1. Sc2TiNbGe2 (P-4m2): MS1 electronic DOS in a window of about ±0.4 eV centered on the Fermi energy 0.694 states/eV per atom
2. Au (Im-3m, no. 229), Ni_Au, x_Ni = 1.85%: r²SCAN electronic DOS in a window of about ±0.4 eV centered on the Fermi energy 0.311 states/eV per atom
3. Ni2PdCoFe4 (Pm, no. 6): vdW-DF2 electronic DOS in a window of about ±0.4 eV centered on the Fermi energy 0.931 states/eV per atom, spin polarisation in the vicinity of the Fermi level -47.27 %, maximum local spin moment 2.658 μ_B
4. Pd3Se4 (R-3m), neutral Se vacancy (site 1 of 2), 28-atom cell: r²SCAN electronic DOS in a window of about ±0.4 eV centered on the Fermi energy 0.469 states/eV per atom